Calculated properties

Formula & Symmetry & System & Functional & Remark & Result \\
\hline
nickel interstitial in amorphous Al2O3 & - & in charge state +1, EF = (E_VBM + E_CBM)/2, averaged over the most favourable site per cell & PBEsol on r2SCAN geometries & not checked against measurements; a learned potential made the glass; the glass settled further in some cells & solution energy with bulk nickel as the reference state 1.79 eV; solution energy referenced to the isolated Ni atom -3.67 eV \\
an extra Zn atom in hydrogenated amorphous silicon carbide (SiC:H) with 42% H & - & charge +2, Fermi level at mid-gap, mean over cells' lowest sites & HSE06 on r2SCAN geometries & not checked against measurements; the glass is a bond-switching model & solution energy referenced to the isolated Zn atom 2.95 eV \\
WC (tungsten carbide) & P-6m2 & O bound to the W vacancy, O next to 5 W and 1 C, host C displaced off the lattice sites, including the vacancy's formation, O taken from O2 gas, removed W referred to the pure element & PBEsol on rescaled r2SCAN geometries & not checked against measurements & energy of solution ΔE_sol (ZPE not included) 4.36 eV; dissolution energy with r2SCAN zero-point correction 4.40 eV \\
one Bi interstitial in FSG (SiOF) with 7% F & - & in charge state +3, EF = (E_VBM + E_CBM)/2, averaged over the most favourable site per cell & PBEsol on r2SCAN geometries & not checked against measurements; the glass is a bond-switching model & solution energy with bulk bismuth as the reference state 7.27 eV; solution energy referenced to the isolated Bi atom 4.36 eV \\
TaN (tantalum mononitride) & P-6m2 & Co_i center & RPBE on r2SCAN geometries & not checked against measurements & impurity formation energy of Co with μ_Co = E_bulk(Co) 6.33 eV \\
Cu_i in a-SiCN:H ([H] = 21 at.%) & - & in charge state +1, EF = (E_VBM + E_CBM)/2, averaged over the most favourable site per cell & r2SCAN+rVV10 on r2SCAN geometries & not checked against measurements; the glass is a bond-switching model; the guest binds to a flaw of the glass in some cells; the glass settled further in some cells & solution energy with bulk copper as the reference state 1.11 eV; solution energy referenced to the isolated Cu atom -3.03 eV \\
one Al interstitial in FSG (SiOF) with 7% F & - & in charge state +1, EF = (E_VBM + E_CBM)/2, averaged over the most favourable site per cell & DFT-r2SCAN & not checked against measurements; the glass is a bond-switching model & solution energy with bulk aluminum as the reference state 1.34 eV; solution energy referenced to the isolated Al atom -2.25 eV \\
RhAl (rhodium aluminide) & Pm-3m & F bound to the Rh vacancy, F coordinated by 2 Al, vacancy formation energy included, F from HF releasing H2, removed Rh referenced to elemental Rh & DFT-r2SCAN & not checked against measurements & energy of solution ΔE_sol (ZPE not included) 2.90 eV; zero-point-corrected energy of solution ΔE_sol 2.82 eV \\